When the cleavage of chain-like *C6 into *CCCC and *C2 on the (10-15) facet of Ru (chain-C6: a chain of bare carbon atoms) is calculated with harmonic transition-state theory on rev-vdW-DF2 (remark: this method missed its lab check on barriers), the log10 of the forward rate coefficient in s⁻¹ at 200 °C is 4.2, the log10 of the forward rate coefficient in s⁻¹ at 300 °C is 5.7, the log10 of the forward rate coefficient in s⁻¹ at 400 °C is 6.9 and the log10 of the reverse rate constant in s⁻¹ at 300 °C, per site at unit coverages is -2.3.
We ran harmonic transition-state theory on optB88-vdW//rev-vdW-DF2 on the bond scission of adsorbed BCl3 that gives BCl2* and Cl* on molybdenum (321) (remark: the same calculation in rev-vdW-DF2 missed its lab check on barriers; a reactant or product has no intact minimum) and found that its log10 of the forward rate coefficient in s⁻¹ at 200 °C is 12.5, its log10 of the forward rate coefficient in s⁻¹ at 300 °C is 12.5, its log10 of the forward rate coefficient in s⁻¹ at 400 °C is 12.6 and its log10 γ at 300 °C, γ = reaction probability per gas-surface collision is 0.0.